Computed values

Within HSE06+BSE, zircon-type HfO4Si (biaxially strained by +1% in the (001) plane) is found to have an optical gap (lowest bright exciton) of 6.470 eV and a refractive index n at 589 nm with electron-hole interaction of 2.017.